Computed values

DFT-r2SCAN gives ThAu [Cmcm, no. 63] (+3% biaxial strain parallel to (001), zero out-of-plane strain) a density of electronic states g(E) within roughly 0.2 eV on either side of the Fermi level of 1.114 states/eV per atom, an average Fermi velocity of 3.192 10⁵ m/s, an energy relative to the unstrained structure of 28.87 meV atom⁻¹ and an average in-plane stress (σ_xx + σ_yy)/2 (tensile > 0) of 5.501 GPa.

DFT-PBEsol gives rhombohedral double perovskite Ba₂BiTaO₆ (-0.8% biaxial strain parallel to (0001)) a directionally averaged hole effective mass (harmonic mean) of 0.404 mₑ, an energy relative to the unstrained structure of 1.458 meV atom⁻¹ and an average in-plane stress (σ_xx + σ_yy)/2 (tensile > 0) of -1.846 GPa.